Simulation summary

At the DFT-r2SCAN level, IrNiLa (Imma, no. 74) shows an ω_p of 3.46 eV, a √⟨v_F²⟩ of 3.49 ×10⁵ m/s, a resistivity–mean free path product (ρλ) of 14.9 ×10⁻¹⁶ Ω m², a smallest intraband plasma frequency of 3.02 eV, a largest principal plasma frequency of 3.68 eV and a product of bulk resistivity and mean free path (ρ_0λ) along the optimal axis of 13.3 ×10⁻¹⁶ Ω m².

According to r2SCAN+rVV10, PuPdRbS3 (P21/m, no. 11) has a nearest-neighbour Pd–S distance of 2.35 Å, a nearest-neighbour Pu–S distance of 2.68 Å and a nearest-neighbour Rb–S distance of 3.37 Å.

At the r2SCAN+U level, MoUO4 (Cmmm, no. 65) shows an average volume per atom of 13.5 A^3/atom.

According to r2SCAN+rVV10, BiY8Sb5 (I-4, no. 82) has a J_s of 0.16 T and a spin polarization P at the Fermi energy of -23 %.